a free-standing (-111) film of 6 cation layers cut from monoclinic (P21/c) HfO2, 2×1 cell, bare | r2SCAN+rVV10 (remark: not checked against measurements) | mean nearest-neighbor cation–anion distance in cation layer 1 from the surface (two-face average) 2.106 angstrom | mean nearest-neighbor cation–anion distance in cation layer 2 from the surface (two-face average) 2.125 angstrom | mean nearest-neighbor cation–anion distance in cation layer 3 from the surface (two-face average) 2.124 angstrom
Si(001)-(2×1):Cl surface, apart from the reacting sites, reaction SiCl2(g) → SiCl2* (addition to dangling bonds; the Si atom bridges the two sites) at the two atoms of one dimer (bare Ge and bare Ge), lateral cell area of 2.36 nm² | r2SCAN+rVV10 | zero-point correction to ΔE<sub>rxn</sub>, from the separated reactants to the product 0.07 eV
an adlayer of CH3C on Si-terminated IrSi(011) (axes b < a < c), 1.57 nm² cell | rev-vdW-DF2 | Φ(θ = 0.6 nm⁻²) 4.54 eV | average QTAIM (Bader) charge per adsorbate at 0.6 nm⁻² -0.10 e | Φ(θ = 2.5 nm⁻²) 4.41 eV | average QTAIM (Bader) charge per adsorbate at 2.5 nm⁻² -0.86 e
reaction CCHC* → CHC* + C* on Ru(0001) precovered with 3.9 CN per nm², lateral cell area: 1.02 nm² | harmonic transition-state theory on RPBE//rev-vdW-DF2 | base-10 logarithm of the per-site reverse rate constant in s⁻¹ at 300 °C and unit coverages 6.0
tetragonal barium metatitanate, N<sub>O</sub> defect, 2c Wyckoff site, 2 Ti neighbors, mean distance 1.99 Å | HSE06 hybrid DFT (remark: the perfect host is probably unstable at 0 K) | nearest-neighbour N–O distance, charge state +5 1.22 angstrom | magnitude of the N displacement from its lattice site for defect charge +5 1.06 angstrom | nearest-neighbour N–O distance, charge state +4 1.29 angstrom | magnitude of the N displacement from its lattice site for defect charge +4 1.64 angstrom | nearest-neighbour N–O distance, charge state +3 1.41 angstrom | magnitude of the N displacement from its lattice site for defect charge +3 1.46 angstrom
dissociation of adsorbed BO into adsorbed B and O on Si-terminated NbSi<sub>2</sub>(10-12) | rev-vdW-DF2 (remark: this method missed its lab check) | activation barrier relative to the adsorbed reactant 0.67 eV
substitutional C at one S site next to a vacant S site in the same S plane of freestanding single-layer 2H-WS<sub>2</sub> | r2SCAN+rVV10 with spin–orbit coupling (remark: such values missed their lab check) | E(0/-) - E<sub>VBM</sub> 0.90 eV | E<sub>CBM</sub> - E(0/-) 0.81 eV | charge-state transition energy E(0/-1) on the absolute vacuum scale -4.83 eV | E(-/2-) - E<sub>VBM</sub> 2.08 eV | E<sub>CBM</sub> - E(-/2-) -0.37 eV | charge-state transition energy E(-1/-2) on the absolute vacuum scale -3.64 eV
ZrN (zirconium(III) nitride) [Fm-3m], Al diffusion by exchange with a vacancy, occupying the N lattice site, associated with a missing N atom | RPBE on r2SCAN geometries (remark: not checked against measurements) | impurity–vacancy binding energy (positive if attractive) 0.22 eV
a-In<sub>2</sub>O<sub>3</sub>, O atom (bonded to 4 In at 2.13 to 2.52 Å), no defects, quench #4 | LAK on r2SCAN geometries (remark: such values missed their lab check; a learned potential made the glass) | oxygen-17 quadrupolar coupling C_Q -2.11 MHz
S occupying an Al site at the coincidence-site-lattice Σ7 (321)[-111] symmetric tilt boundary in CsCl-type RuAl, area per solute atom of 1.00 nm² | r2SCAN meta-GGA (remark: not checked against measurements) | E<sub>seg</sub>,min (from a substitutional site in bulk RuAl, negative if bound) -0.90 eV
pristine AlN(10-10), recoil ejection of N from the surface, kick 50° from the outward normal at a random open azimuth to the N atom, which has 3 N-Al bonds to the surface and is outermost, 0.93 nm² cell at 0 K, one trajectory after a recoil of 10.58 eV | r2SCAN molecular dynamics | outward z-displacement of N at time 7.17 fs 0.55 angstrom | outward z-displacement of N at time 14.41 fs 1.04 angstrom | outward z-displacement of N at time 24.37 fs 1.57 angstrom | outward z-displacement of N at time 34.81 fs 2.03 angstrom | outward z-displacement of N at time 49.42 fs 2.55 angstrom | outward z-displacement of N at time 66.58 fs 3.04 angstrom
reaction EtCpH* → (EtCp)* + H* on Al/Ir-terminated IrAl(110), EtCpH: 1-ethylcyclopentadiene | harmonic transition-state theory on rev-vdW-DF2 (remark: this method missed its lab check on barriers) | 200 °C forward rate constant, log10(k/s⁻¹) 4.0 | 300 °C forward rate constant, log10(k/s⁻¹) 5.6 | 400 °C forward rate constant, log10(k/s⁻¹) 6.7 | base-10 logarithm of the per-site reverse rate constant in s⁻¹ at 300 °C and unit coverages 3.3 | log10 of the reactive uptake coefficient per gas-surface collision at T = 300 °C 0.0
[Y(HO<sub>2</sub>)<sub>2</sub>(H<sub>2</sub>O)<sub>5</sub>]⁺(aq), distorted tricapped trigonal prismatic, singlet, ligand bound by 2 O and 2 OH, protonated at coordinated O ×2; ligand, in any protonation state: peroxide | B3LYP-D4/C-PCM with no outer waters | highest harmonic vibrational frequency 3842 cm⁻¹
BaAg<sub>2</sub>Ge<sub>2</sub> [I4/mmm], crystal structure from r2SCAN | r2SCAN + Boltzmann transport with a constant relaxation time (remark: this method missed its lab check on Hall coefficients for a constant mean free path) | ordinary Hall coefficient R<sub>0</sub> at 295 K in a weak field parallel to a (negative for electron-like carriers) 0.419 ×10⁻¹⁰ m³/C | ordinary Hall resistivity per unit field ρ<sub>H</sub>/B at 295 K for weak B along c (negative for electron-like conduction) -0.517 ×10⁻¹⁰ m³/C | ordinary Hall coefficient R<sub>0</sub> in the weak-field limit at 295 K, averaged over directions (negative for electron-like carriers) 0.107 ×10⁻¹⁰ m³/C
Ga2O3 [C2/m], β-gallia-type structure, axes b < c < a, β = 104°, in tension along [001], other stresses relaxed | r2SCAN meta-GGA | relative change in volume ΔV/V<sub>0</sub> under 1% tensile strain 0.3 % | relative change in volume ΔV/V<sub>0</sub> under 2.5% tensile strain 0.8 % | relative change in volume ΔV/V<sub>0</sub> under 5% tensile strain 1.3 % | relative change in volume ΔV/V<sub>0</sub> under 6.2% tensile strain 1.4 % | relative change in volume ΔV/V<sub>0</sub> under 7.5% tensile strain 1.1 % | relative change in volume ΔV/V<sub>0</sub> under 7.8% tensile strain 0.8 %
a shorted capacitor of tetragonal (P4mm) PbTiO3 (001) between TiN(001) electrodes, 17 cation planes thick, ending in PbO, rock-salt TiN strained to fit the film, abrupt single-domain model | r2SCAN+rVV10 (remark: this method missed its lab check; the electrode is strained by up to 8.1%; carriers spilled into the film in r2SCAN+rVV10, so barriers and fields reflect a pinned band edge, not the interface; includes any change in the interface's bonding) | Δφ<sub>Bn</sub> on switching P from pointing toward the electrode to pointing away from it -0.06 eV | change in electron Schottky barrier height on polarization reversal, scaled to a thick film (P away from minus toward the electrode) -0.06 eV | eff. screening length -0.003 angstrom
AlCl3 adsorbed on Co(0001) bearing a monolayer H overlayer in fcc hollows, molecular adsorption, coverage 1.19 nm⁻² | r2SCAN+rVV10 | Bader net charge on the adsorbed molecule or its fragments -0.02 e | work function change upon adsorption 1.16 eV | absolute Hirshfeld spin moment of the adsorbate 0.05 μB
adsorbed CH<sub>3</sub>N(CH<sub>3</sub>)CHCH(CH<sub>3</sub>)O on Ni/Si-terminated NiSi(111) | r2SCAN+rVV10//rev-vdW-DF2 (remark: the same calculation in rev-vdW-DF2 missed its lab check) | E<sub>f</sub> (vs. CH<sub>4</sub>(g), H<sub>2</sub>O(g), NH<sub>3</sub>(g), H<sub>2</sub>(g)) 3.00 eV
4-layer-thick MoS<sub>2</sub> sheet with an AbA-BcB-CaC-AbA stacking arrangement, site order: bottom to top, uppercase = anion | r2SCAN+rVV10 (remark: not checked against measurements) | interlayer binding energy E<sub>b</sub> per interface 22.05 meV/Å²
rutile magnesium difluoride [P4<sub>2</sub>/mnm], P<sub>F</sub> defect | HSE06 hybrid DFT | ZPL energy for hole capture by the +1 charge state 4.85 eV | Franck–Condon relaxation energy on hole trapping by the +1 charge state 3.04 eV | PL peak position for radiative hole capture by the +1 charge state 1.81 eV | 300 K emission peak width (FWHM) for capture of a VBM hole by the +1 charge state 1.01 eV
polar orthorhombic (Pca21) ZrO<sub>2</sub> with Sc on 6.25% of the cation sites and compensating vacancies on 1.56% of the O sites, epitaxial constraint: polar phase (001), biaxial strain +1%, orientation of lowest energy for this phase, 1 SQS, Zr<sub>30</sub>Sc<sub>2</sub>O<sub>63</sub> | HSE06 on r2SCAN+rVV10 geometries (remark: not checked against measurements) | calculated E<sub>gap</sub> (counting any defect levels) 4.95 eV
hydrogen–rhodium neutral-atom pair in isolation, classical trajectories on the repulsive branch of the lowest potential curve found, at the stated c.m. energy | scalar-relativistic PBE0 (remark: not checked against measurements) | transport cross section at 100 eV 1.03 Å² | transport cross section at 300 eV 0.510 Å² | transport cross section at 1000 eV 0.182 Å² | transport cross section at 3000 eV 0.0577 Å²
ferroelectric LiTaO3 [R3c], Ge on Ta's site | r2SCAN meta-GGA | Bader charge of the Ge atom in charge state +3 2.53 e | Bader charge of the Ge atom in charge state -1 2.56 e | Bader charge of the Ge atom in charge state -3 1.52 e
tetragonal rutile tin(IV) oxide, Au<sub>Sn</sub> defect | DD-RSH-CAM (remark: a lower state may be missing) | 300 K emission peak width (FWHM) for capture of a VBM hole by the 0 charge state 0.71 eV
gaseous [GaI3]2, name: gallium triiodide dimer | ωB97X-D3(BJ) | charge on each gallium atom by Hirshfeld partitioning 0.23 e | minimum Hirshfeld charge on a single I atom -0.14 e | highest q<sub>Hirshfeld</sub> among the I atoms 0.04 e
Sb-doped wurtzite GaN with Sb on 4.17% of cation sites, unstressed, disorder represented by a single Ga<sub>46</sub>Sb<sub>2</sub>N<sub>48</sub> quasirandom cell | r2SCAN meta-GGA (remark: not checked against measurements) | ε<sub>11</sub>^S (static, ⊥ c) 11.40 | ε<sub>33</sub>^S (static) 12.68
reaction ZrCl(NH<sub>2</sub>)<sub>2</sub>(g) → Zr(NH<sub>2</sub>)<sub>2</sub>(g) + Cl(g) | CCSD(T)//ωB97X-D3(BJ) (remark: not checked against measurements; a ground state's spin is unsure) | bond cleavage energy at 0 K 5.47 eV
bare Mo(110) surface, C atom (bonded to 2 O and C, and to Mo of the surface) of intact adsorbed tBuCOOH, θ = 0.89 nm⁻² | RPBE ΔSCF on r2SCAN+rVV10 geometries (remark: not checked against measurements) | core-level C 1s binding-energy shift (relative to C bonded to 2 O and C in gaseous tBuCOOH, after adding the adsorbate-free surface's work function) -3.44 eV
Ti5Si3 [P63/mcm], (10-10) surface, outer planes as cut: Si2/Ti2/Ti2/Ti2Si2 at depths of 0.0/0.4/0.9/2.5 Å | optB88-vdW//rev-vdW-DF2 (remark: not checked against measurements) | surface energy per unit area 2.21 J/m^2
an isolated pair of neutral Rh and Pb atoms, lowest electronic state found, head-on collision, by centre-of-mass energy | scalar-relativistic CCSD(T) (remark: not checked against measurements; lacks spin-orbit coupling, which matters here) | minimum interatomic separation R<sub>min</sub> in a collision at 1 eV 1.954 angstrom | minimum interatomic separation R<sub>min</sub> in a collision at 3 eV 1.881 angstrom | minimum interatomic separation R<sub>min</sub> in a collision at 10 eV 1.728 angstrom | minimum interatomic separation R<sub>min</sub> in a collision at 30 eV 1.528 angstrom | minimum interatomic separation R<sub>min</sub> in a collision at 100 eV 1.263 angstrom | minimum interatomic separation R<sub>min</sub> in a collision at 300 eV 1.007 angstrom
orthorhombic (Pca2_1) Hf<sub>0.5</sub>Zr<sub>0.5</sub>O<sub>2</sub>(111) ferroelectric capacitor with Ru(0001) electrodes at zero bias, 6 cation planes thick, ordered alloy, hcp Ru strained to fit the film, abrupt single-domain model, polarization counted from cubic fluorite, with Nb in place of all the outermost cations and 1/2 O added for each outermost cation at its top interface, polarized away from the top interface | LDA on r2SCAN+rVV10 geometries (remark: not checked against measurements) | change in electron barrier height at the top interface relative to the stoichiometric interface -0.31 eV
a-In-Ga-O (cation ratio In:Ga = 3:1), O atom (neighbours In at 2.07 Å (which has 6 O), In at 2.07 Å (5 O), In at 2.11 Å (6 O)), no defects, quench #4 | r2SCAN ΔSCF (remark: not checked against measurements; a learned potential made the glass) | O 1s chemical shift in binding energy, referenced to the average of all O sites in the defect-free film -0.35 eV